Task: estimate the SevenNet-l3i5 (machine-learned potential) result for an isolated sheet of H2MnO2.
Answer: mean 2D Young's modulus 44.18 N/m

Task: estimate the MACE-MPA-0 (machine-learned potential) result for an isolated sheet of PbCl2.
Answer: mean 2D Young's modulus 13.68 N/m

Task: estimate the PBE result for an isolated sheet of PbSnSeS.
Answer: mean 2D Young's modulus 48.31 N/m

Q: What does PBE give for an isolated sheet of WTe2?
A: The mean 2D Young's modulus is 87.18 N/m.

Q: What does SevenNet-0 (machine-learned potential) give for an isolated sheet of MgBr2?
A: The mean 2D Young's modulus is 22.16 N/m.

Q: What does PBE give for an isolated sheet of SiC?
A: The mean 2D Young's modulus is 161.2 N/m.

Q: What does r2SCAN give for a sheet of Al4Ga2Se3S3?
A: The mean 2D Young's modulus is 80.69 N/m.

Q: What does LDA give for an isolated sheet of B2PN?
A: The mean 2D Young's modulus is 182.7 N/m.

Task: estimate the PBE result for an isolated sheet of InGa3Te2SeS.
Answer: mean 2D Young's modulus 53.62 N/m and alloy formation energy referenced to the corresponding In4Te2SeS and Ga4Te2SeS sheets 17.53 meV per atom